Formula  Space group  Method  Result  experimental value
BaTe3S6  Cmc21  r2SCAN+rVV10 shifted to the HSE06 gap  refractive index extrapolated to infinite wavelength 3.32; ε∞ 11.0; n at 589 nm 4.12; long-wavelength Δn 0.689; birefringence value (Δn) at λ = 589 nm 1.174; threshold energy for direct absorption of 1 per micrometer 1.46 eV  -
Cs₂F₄I₂Ru  No. 12  r2SCAN+rVV10 shifted to the HSE06 gap  refractive index extrapolated to infinite wavelength 1.95; ε∞ 3.81; n at 589 nm 1.98; long-wavelength Δn 0.577; birefringence value (Δn) at λ = 589 nm 0.806; threshold energy for direct absorption of 1 per micrometer 1.79 eV  -
Ag3TiF7  R3m  r2SCAN shifted to the HSE06 gap  refractive index extrapolated to infinite wavelength 1.81; ε∞ 3.27; n at 589 nm 1.85; long-wavelength Δn 0.038; birefringence value (Δn) at λ = 589 nm 0.050; νd 22  -
β-C₂NiO₄  -  r2SCAN+U shifted to the HSE06 gap  refractive index extrapolated to infinite wavelength 1.80; ε∞ 3.24; n at 589 nm 1.83; long-wavelength Δn 0.309; birefringence value (Δn) at λ = 589 nm 0.328; νd 37  -
C₈H₁₀N₄O₅  No. 2  r2SCAN+rVV10 shifted to the HSE06 gap  refractive index extrapolated to infinite wavelength 1.71; ε∞ 2.92; n at 589 nm 1.74; long-wavelength Δn 0.303; birefringence value (Δn) at λ = 589 nm 0.330; νd 29  -
Mo₇O₂₂Tl₂  No. 15  r2SCAN shifted to the HSE06 gap  refractive index extrapolated to infinite wavelength 2.19; ε∞ 4.80; n at 589 nm 2.28; long-wavelength Δn 0.093; birefringence value (Δn) at λ = 589 nm 0.104; νd 19  -
NpO₆Sc₂  No. 136  r2SCAN shifted to the HSE06 gap  refractive index extrapolated to infinite wavelength 2.14; ε∞ 4.58; n at 589 nm 2.20; long-wavelength Δn 0.136; birefringence value (Δn) at λ = 589 nm 0.143; νd 25  -
Bi₃SbSr₆  No. 14  r2SCAN shifted to the HSE06 gap+SOC  refractive index extrapolated to infinite wavelength 3.10; ε∞ 9.63; n at 589 nm 3.43; long-wavelength Δn 0.083; birefringence value (Δn) at λ = 589 nm 0.317; threshold energy for direct absorption of 1 per micrometer 0.60 eV  -
Li₃Nb₄O₁₂  No. 1  r2SCAN shifted to the HSE06 gap  refractive index extrapolated to infinite wavelength 2.22; ε∞ 4.92; n at 589 nm 2.43; long-wavelength Δn 0.119; birefringence value (Δn) at λ = 589 nm 0.224; threshold energy for direct absorption of 1 per micrometer 2.15 eV  -
O₄SbV  No. 52  r2SCAN shifted to the HSE06 gap  refractive index extrapolated to infinite wavelength 2.50; ε∞ 6.24; n at 589 nm 2.70; long-wavelength Δn 0.132; birefringence value (Δn) at λ = 589 nm 0.174; threshold energy for direct absorption of 1 per micrometer 2.60 eV  -
C₁₆H₁₄F₆N₄O₆S₂Te₂  No. 2  r2SCAN+rVV10 shifted to the HSE06 gap  refractive index extrapolated to infinite wavelength 2.00; ε∞ 4.00; n at 589 nm 2.74; long-wavelength Δn 0.766; birefringence value (Δn) at λ = 589 nm 2.088; threshold energy for direct absorption of 1 per micrometer 2.08 eV  -
augelite Al₂H₃O₇P  -  r2SCAN shifted to the HSE06 gap  refractive index extrapolated to infinite wavelength 1.55; ε∞ 2.41; n at 589 nm 1.56; long-wavelength Δn 0.020; birefringence value (Δn) at λ = 589 nm 0.020; νd 93  refractive index 1.576 (augelite, at 589 nm, biaxial), size of the birefringence 0.017 (augelite)
Cr₃FeO₈Zn₂  No. 166  r2SCAN+U shifted to the HSE06 gap  refractive index extrapolated to infinite wavelength 2.11; ε∞ 4.44; n at 589 nm 2.17; long-wavelength Δn 0.008; birefringence value (Δn) at λ = 589 nm 0.014; νd 23  -
CdCsGdSe₃  No. 63  r2SCAN+rVV10 shifted to the HSE06 gap  refractive index extrapolated to infinite wavelength 2.31; ε∞ 5.34; n at 589 nm 2.45; long-wavelength Δn 0.120; birefringence value (Δn) at λ = 589 nm 0.157; νd 12  -
C15H18ClNO  P21  r2SCAN+rVV10 shifted to the HSE06 gap  refractive index extrapolated to infinite wavelength 1.71; ε∞ 2.93; n at 589 nm 1.74; long-wavelength Δn 0.158; birefringence value (Δn) at λ = 589 nm 0.175; νd 33  -
Cr₂H₆KO₁₄Sc₃  No. 166  r2SCAN shifted to the HSE06 gap  refractive index extrapolated to infinite wavelength 1.89; ε∞ 3.56; n at 589 nm 1.95; long-wavelength Δn 0.041; birefringence value (Δn) at λ = 589 nm 0.045; νd 20  -
C₁₄H₁₀N₂Se  No. 15  r2SCAN+rVV10 shifted to the HSE06 gap  refractive index extrapolated to infinite wavelength 1.98; ε∞ 3.92; n at 589 nm 2.08; long-wavelength Δn 0.629; birefringence value (Δn) at λ = 589 nm 0.781; νd 11  -
MgBeSi2As4  I-4  r2SCAN shifted to the HSE06 gap  refractive index extrapolated to infinite wavelength 3.03; ε∞ 9.17; n at 589 nm 3.44; long-wavelength Δn 0.042; birefringence value (Δn) at λ = 589 nm 0.092; threshold energy for direct absorption of 1 per micrometer 2.29 eV  -
Na₂NpSe₄Y  No. 10  r2SCAN+rVV10 shifted to the HSE06 gap  refractive index extrapolated to infinite wavelength 2.45; ε∞ 6.00; n at 589 nm 2.61; long-wavelength Δn 0.339; birefringence value (Δn) at λ = 589 nm 0.523; threshold energy for direct absorption of 1 per micrometer 1.62 eV  -
IrO₄Rb₂Tl  No. 119  r2SCAN shifted to the HSE06 gap  refractive index extrapolated to infinite wavelength 2.26; ε∞ 5.11; n at 589 nm 2.02; long-wavelength Δn 0.459; birefringence value (Δn) at λ = 589 nm 0.495; threshold energy for direct absorption of 1 per micrometer 1.78 eV  -
Na2AgPaTe4  P2/m  r2SCAN+rVV10 shifted to the HSE06 gap  refractive index extrapolated to infinite wavelength 3.05; ε∞ 9.32; n at 589 nm 2.79; long-wavelength Δn 0.605; birefringence value (Δn) at λ = 589 nm 0.357; threshold energy for direct absorption of 1 per micrometer 1.08 eV  -
N₅NbSr₅  No. 57  r2SCAN shifted to the HSE06 gap  refractive index extrapolated to infinite wavelength 2.34; ε∞ 5.49; n at 589 nm 2.53; long-wavelength Δn 0.041; birefringence value (Δn) at λ = 589 nm 0.074; threshold energy for direct absorption of 1 per micrometer 2.54 eV  -
AuNaO₄Pd  No. 74  r2SCAN shifted to the HSE06 gap  refractive index extrapolated to infinite wavelength 2.61; ε∞ 6.83; n at 589 nm 2.73; long-wavelength Δn 0.364; birefringence value (Δn) at λ = 589 nm 0.519; threshold energy for direct absorption of 1 per micrometer 1.47 eV  -
F₃Rh  No. 167  r2SCAN shifted to the HSE06 gap  refractive index extrapolated to infinite wavelength 2.07; ε∞ 4.29; n at 589 nm 2.20; long-wavelength Δn 0.059; birefringence value (Δn) at λ = 589 nm 0.076; νd 10  -